{"formula": "HfZr2O", "sg": "Pnna", "case": "neutral Hf vacancy, 32-atom cell, from the pure elements", "xc": "r2SCAN+D3(BJ)", "formation energy E_f [eV]": 3.16}
{"formula": "TaMo₃SSe₇", "sg": "No. 156", "case": "neutral native sulfur interstitial (Sᵢ), 36-atom cell, from the pure elements", "xc": "PET-OMAD-S (machine-learned potential)", "remark": "doubtful: it includes the strain energy of another functional's geometry", "formation energy E_f [eV]": 1.15}
{"formula": "LaCrP₂O₈", "sg": "No. 147", "case": "neutral vacant oxygen site (Vac(O)) (3-fold site), 36-atom cell, from the pure elements", "xc": "PBEsol", "formation energy E_f [eV]": 4.24}
{"formula": "intermetallic Au₉AgIn₂", "sg": "No. 123", "case": "neutral vacant gold site (Vac(Au)) (site 4 of 4), 24-atom cell, from the pure elements", "xc": "r2SCAN", "formation energy E_f [eV]": 0.37}
{"formula": "Sc₁₀Ge₃As₃", "sg": "No. 189", "case": "neutral vacant scandium site (Vac(Sc)) (next to 3 As, 2 Ge and 10 Sc), 32-atom cell, from the pure elements", "xc": "PBEsol", "formation energy E_f [eV]": 2.68}
{"formula": "InGa₆Sb₇ (indium gallium antimonide)", "sg": "No. 1", "case": "neutral vacant antimony site (Vac(Sb)) (site 1 of 7), 28-atom cell, from the pure elements", "xc": "r2SCAN", "formation energy E_f [eV]": 2.91}
{"formula": "Ti₃SnN (titanium tin nitride)", "sg": "No. 63", "case": "neutral vacant titanium site (Vac(Ti)) (15-fold site), 30-atom cell, from the pure elements", "xc": "r2SCAN", "formation energy E_f [eV]": 2.49}
{"formula": "Zr2Ti2CrN5", "sg": "I4/mmm", "case": "neutral Zr vacancy, 50-atom cell, from the pure elements", "xc": "WC", "remark": "doubtful: it includes the strain energy of another functional's geometry", "formation energy E_f [eV]": 4.35}